1. MoBr adsorbed on the Si-terminated Mo₃Si(110) surface: r²SCAN+rVV10//rev-vdW-DF2 (remark: the same calculation in rev-vdW-DF2 missed its lab check) energy of formation from Mo(s), HBr(g) and H₂(g) -0.95 eV
2. bare (0001) face of beta-Si₃N₄, surface Si atom (bonded to 3 N; 0.5 Å below the surface's top heavy atom; one of 9 alike): r²SCAN ΔSCF on r²SCAN+rVV10 geometries (remark: its lab check passed, but had no case like this; the surface is metastable, as it has a lower form) Si 2p3/2 CLS in the initial-state approximation, relative to the substrate peak 0.56 eV
3. Al(CH₃)Cl₂ adsorbed on the Al-terminated Al₃Ta(110) surface: detailed balance with unit sticking on optB88-vdW//rev-vdW-DF2 (remark: the same calculation in rev-vdW-DF2 missed its lab check on binding energies) base-10 logarithm of the desorption rate constant in s⁻¹ at 200 °C -3.4, base-10 logarithm of the desorption rate constant in s⁻¹ at 300 °C 0.1, base-10 logarithm of the desorption rate constant in s⁻¹ at 400 °C 2.6
4. adsorbate-free Mo(110), C atom (bonded to 3 H and C, and to Mo of the surface) of intact adsorbed acetylacetone (enol), surface coverage 0.89 nm⁻²: PBEsol ΔSCF on r²SCAN+rVV10 geometries (remark: its lab check passed, but had no case like this) C 1s core-electron binding energy (CEBE) from EF on a scale anchored to one measured line 285.11 eV
5. bare monoclinic HfO2(001), surface O atom (bonded to 2 Hf; 0.3 Å below the surface's top heavy atom; one of 8 alike): HSE06 ΔSCF on r²SCAN+rVV10 geometries (remark: its lab check passed, but had no case like this; the surface is metastable, as it has a lower form) O 1s binding energy (referenced to the vacuum level, calibrated to one measured line) 535.10 eV, EB(O 1s) − EB(substrate O 1s) -0.94 eV
6. aqueous cleavage of the Si-N bond of Si(OPO(OH)2)(OH)2-NHSiH3 (a cluster model of nitride in phosphoric acid) by HF2⁻, explicit solvation by 3 further H2O, 1 mol dm⁻³ etchant, by an associative mechanism: ωB97M-V/C-PCM//B3LYP-D4 (remark: this method missed its lab check; ωB97M-V's Si-N barriers are far below those from measured etch rates) Gibbs energy of activation at 25 °C taken as the largest increase from the reactants or any preceding minimum 44.2 kJ/mol, log10 of the reaction rate per bond in 1/s from the Eyring equation at 25 °C with 1 M etchant 5.1
7. c-boron nitride, silicon–hydrogen defect pair (Si_B–Hᵢ), lowest-energy configuration for each charge state: DD-r²SCAN (remark: the pair may not be bound; not checked against measurements) relaxation volume (charge state +2, electron reservoir at the VBM) 11.4 Å³, relaxation volume for q = +2, EF at the CBM 12.6 Å³, minimum dE_f/dε over defect orientations for biaxial tensile strain in the (001) plane, q = +2, EF at the VBM -481 meV/%, max. slope of formation energy vs. (001) biaxial tensile strain across orientational variants of the defect, q = +2, EF = VBM -429 meV/%, strain sensitivity of the defect formation energy under [110] uniaxial tensile stress, signed minimum over orientations (q = +2, Fermi level at VBM) -317 meV/%, maximum strain derivative of the defect formation energy over orientations, uniaxial tension along [110], charge state +2, Fermi level at the VBM -165 meV/%
8. gaseous SnCl(OiPr), name: chloro(isopropoxo)tin: ωB97M-V//ωB97X-D3(BJ) (remark: not checked against measurements) adiabatic electron affinity 1.12 eV